Computed values

Task: estimate the GGA-PBEsol result for Ba2HfTaO6 [P4/mmm].
Answer: second-order elastic constant C33 360.8 GPa, second-order elastic constant C44 77.08 GPa, Poisson's ratio from the Hill-averaged bulk and shear moduli 0.276, longitudinal wave velocity of the polycrystalline aggregate 5.952 km s⁻¹, shear sound speed (polycrystalline) 3.310 km s⁻¹ and elastic-constant Debye temperature T_D 456.2 K

Q: What does rVV10 give for HfTi2S2Se4 [P3m1]?
A: The second-order elastic constant C33 is 42.79 GPa, the second-order elastic constant C44 is 11.93 GPa and the Poisson's ratio from the Hill-averaged bulk and shear moduli is 0.243.

Task: estimate the GGA-PBEsol result for NiLi5 [P-62m, No. 189].
Answer: second-order elastic constant C33 55.12 GPa, second-order elastic constant C44 9.73 GPa, Poisson's ratio from the Hill-averaged bulk and shear moduli 0.344, longitudinal wave velocity of the polycrystalline aggregate 4.686 km s⁻¹, shear sound speed (polycrystalline) 2.287 km s⁻¹ and elastic-constant Debye temperature T_D 309.6 K

Q: What does GGA-PBEsol give for TiPd5Zn [P4/mmm]?
A: The second-order elastic constant C33 is 186.3 GPa, the second-order elastic constant C44 is 92.16 GPa, the Poisson's ratio from the Hill-averaged bulk and shear moduli is 0.327, the longitudinal wave velocity of the polycrystalline aggregate is 4.966 km s⁻¹, the shear sound speed (polycrystalline) is 2.519 km s⁻¹ and the elastic-constant Debye temperature T_D is 339.8 K.

Task: estimate the HSE06 hybrid DFT result for ScCu2Al3 [P6/mmm].
Answer: second-order elastic constant C33 224.5 GPa, second-order elastic constant C44 81.94 GPa, Poisson's ratio from the Hill-averaged bulk and shear moduli 0.203, longitudinal wave velocity of the polycrystalline aggregate 6.853 km s⁻¹, shear sound speed (polycrystalline) 4.184 km s⁻¹ and elastic-constant Debye temperature T_D 548.2 K

Task: estimate the GGA-PBEsol result for TaCu2Zn3 [P4/mmm].
Answer: second-order elastic constant C33 161.2 GPa, second-order elastic constant C44 110.3 GPa, unscreened plasma energy averaged over polarisation directions 6.174 eV, unscreened plasma energy in the basal plane 6.681 eV, c-axis unscreened plasma energy 5.008 eV and mean ρ_0 × λ over crystal directions 10.03 10⁻¹⁶ Ω m²

Q: What does GGA-PBEsol give for CsKPtH2 [R3m]?
A: The second-order elastic constant C33 is 24.94 GPa, the second-order elastic constant C44 is 4.56 GPa, the Poisson's ratio from the Hill-averaged bulk and shear moduli is 0.351, the longitudinal wave velocity of the polycrystalline aggregate is 2.206 km s⁻¹, the shear sound speed (polycrystalline) is 1.056 km s⁻¹ and the elastic-constant Debye temperature T_D is 117.4 K.

Task: estimate the HSE06 hybrid DFT result for In4GeS3 [I4/mmm].
Answer: second-order elastic constant C33 126.7 GPa, second-order elastic constant C44 32.00 GPa, Poisson's ratio from the Hill-averaged bulk and shear moduli 0.273, longitudinal wave velocity of the polycrystalline aggregate 4.389 km s⁻¹, shear sound speed (polycrystalline) 2.454 km s⁻¹ and elastic-constant Debye temperature T_D 289.8 K

Task: estimate the GGA-PBEsol result for Au2Mg2Ca [I4/mmm, No. 139].
Answer: second-order elastic constant C33 116.9 GPa, second-order elastic constant C44 18.74 GPa, Poisson's ratio from the Hill-averaged bulk and shear moduli 0.361, longitudinal wave velocity of the polycrystalline aggregate 3.451 km s⁻¹, shear sound speed (polycrystalline) 1.608 km s⁻¹ and elastic-constant Debye temperature T_D 192.7 K

Q: What does GGA-PBEsol give for Au2Sr2GeSi [P4mm, No. 99]?
A: The second-order elastic constant C33 is 62.33 GPa, the second-order elastic constant C44 is 27.54 GPa, the unscreened plasma energy averaged over polarisation directions is 3.767 eV, the unscreened plasma energy in the basal plane is 4.358 eV, the c-axis unscreened plasma energy is 2.142 eV and the mean ρ_0 × λ over crystal directions is 17.12 10⁻¹⁶ Ω m².

Task: estimate the GGA-PBEsol result for CrMo4 [R-3m].
Answer: second-order elastic constant C33 410.6 GPa, second-order elastic constant C44 136.6 GPa, Poisson's ratio from the Hill-averaged bulk and shear moduli 0.308, longitudinal wave velocity of the polycrystalline aggregate 6.631 km s⁻¹, shear sound speed (polycrystalline) 3.491 km s⁻¹ and elastic-constant Debye temperature T_D 475.8 K

Q: What does PBE0+SOC give for SnCsO6I [P312, No. 149]?
A: The second-order elastic constant C33 is 48.71 GPa, the second-order elastic constant C44 is 10.93 GPa, the Poisson's ratio from the Hill-averaged bulk and shear moduli is 0.309, the longitudinal wave velocity of the polycrystalline aggregate is 4.147 km s⁻¹, the shear sound speed (polycrystalline) is 2.179 km s⁻¹ and the elastic-constant Debye temperature T_D is 274.6 K.

Task: estimate the GGA-PBEsol result for AlW4MgC2 [P-6m2, No. 187].
Answer: second-order elastic constant C33 320.6 GPa, second-order elastic constant C44 129.1 GPa, Poisson's ratio from the Hill-averaged bulk and shear moduli 0.251, longitudinal wave velocity of the polycrystalline aggregate 5.279 km s⁻¹, shear sound speed (polycrystalline) 3.046 km s⁻¹ and elastic-constant Debye temperature T_D 422.4 K

Q: What does r2SCAN meta-GGA give for InPO4 [I41/amd, No. 141]?
A: The second-order elastic constant C33 is 415.8 GPa, the second-order elastic constant C44 is 76.86 GPa, the highest phonon frequency at q = 0 for the cell used in the calculation is 1048 cm^-1, the Poisson's ratio from the Hill-averaged bulk and shear moduli is 0.316, the longitudinal wave velocity of the polycrystalline aggregate is 6.940 km s⁻¹ and the shear sound speed (polycrystalline) is 3.599 km s⁻¹.

Task: estimate the GGA-PBEsol result for CuNa2SbS4 [I-42m, No. 121].
Answer: second-order elastic constant C33 67.34 GPa, second-order elastic constant C44 0.31 GPa and Poisson's ratio from the Hill-averaged bulk and shear moduli 0.432

Q: What does GGA-PBEsol give for CuRb4KO2Se [P4/mmm, No. 123]?
A: The second-order elastic constant C33 is 56.13 GPa, the second-order elastic constant C44 is 6.55 GPa, the Poisson's ratio from the Hill-averaged bulk and shear moduli is 0.314, the longitudinal wave velocity of the polycrystalline aggregate is 3.312 km s⁻¹, the shear sound speed (polycrystalline) is 1.723 km s⁻¹ and the elastic-constant Debye temperature T_D is 184.9 K.